First-principles data

With HISS, we obtain for a Cu atom occupying an In lattice site (Cu(In)) in c-In2O3 (In site, CN = 6 (O), d_avg = 2.19 Å, M = 2 μB (q = 0), 1 μB (q = -1), metastable at q = 0) (remark: such barriers missed their lab check, and real ones can be far lower) a classical capture barrier from the configuration-coordinate curves (electron capture at charge 0) of 0.21 eV and a Marcus capture barrier (electron capture at charge 0) of 0.28 eV. Calculations on an Ir atom occupying a Ga lattice site (Ir(Ga)) in CuAu-type InGaAs2 (M_tot = 0 μ_B at q = +2, M_tot = 1 μ_B at q = +1) with DD-r2SCAN (remark: from an extrapolated curve; such barriers missed their lab check, and real ones can be far lower) yield a classical capture barrier from the configuration-coordinate curves (electron capture at charge +2) of 0.32 eV. Calculations on the La-vacancy pair (La(Hf)–V(O)) in monoclinic HfO2 (3-fold Hf-coordinated O site, mean distance 2.08 Å, total magnetic moment 1 μB for q = +2 and 0 μB for q = +1) with DD-r2SCAN (remark: the host also self-traps holes; from an extrapolated curve; such barriers missed their lab check, and real ones can be far lower) yield a classical capture barrier from the configuration-coordinate curves (hole capture at charge +1) of 0.07 eV and a Marcus capture barrier (hole capture at charge +1) of 0.08 eV. Calculations on a Si-site vacancy (V(Si)) in alpha-quartz SiO2 in P3221 (μ_tot(q = -1) = 1 μB, μ_tot(q = -2) = 0 μB, q = -2 in a metastable atomic configuration) with HSE06 hybrid DFT (remark: one charge is never the lowest (negative U); one vibration describes it poorly; such barriers missed their lab check, and real ones can be far lower) yield a classical capture barrier from the configuration-coordinate curves (electron capture at charge -1) of 1.02 eV, a Marcus capture barrier (electron capture at charge -1) of 0.81 eV and a Marcus capture barrier (hole capture at charge -2) of 1.50 eV. Calculations on the B-vacancy pair (B(Ga)–V(Ga)) in wurtzite GaN (M_tot = 1 μ_B at q = -2, M_tot = 0 μ_B at q = -3) with HISS (remark: such barriers missed their lab check, and real ones can be far lower) yield a classical capture barrier from the configuration-coordinate curves (electron capture at charge -2) of 0.07 eV, a Marcus capture barrier (electron capture at charge -2) of 0.08 eV and a Marcus capture barrier (hole capture at charge -3) of 1.13 eV. With HSE06 hybrid DFT, we obtain for Bi on Si's site next to a vacancy of Si in diamond cubic Si in Fd-3m (net spin 1 μB at charge 0 and 2 μB at charge -1) (remark: the spin is unsure; may be a broken-symmetry spin state; such barriers missed their lab check, and real ones can be far lower) a classical capture barrier from the configuration-coordinate curves (electron capture at charge 0) of 0.35 eV, a Marcus capture barrier (electron capture at charge 0) of 0.19 eV and a Marcus capture barrier (hole capture at charge -1) of 1.02 eV. With DD-r2SCAN, we obtain for interstitial Rh in alpha-Al2O3 in R-3c (net spin 0 μB at charge -1 and 1 μB at charge -2) (remark: the same atoms are lower as another defect; from an extrapolated curve; such barriers missed their lab check, and real ones can be far lower) a classical capture barrier from the configuration-coordinate curves (electron capture at charge -1) of 0.03 eV and a Marcus capture barrier (electron capture at charge -1) of 0.03 eV. With DD-r2SCAN, we obtain for a N self-interstitial (N(i)) in beta-Si3N4 (μ_tot(q = 0) = 1 μB, μ_tot(q = -1) = 0 μB, q = 0 in a metastable atomic configuration) (remark: such barriers missed their lab check, and real ones can be far lower) a classical capture barrier from the configuration-coordinate curves (electron capture at charge 0) of 2.34 eV, a Marcus capture barrier (electron capture at charge 0) of 1.24 eV and a Marcus capture barrier (hole capture at charge -1) of 0.10 eV.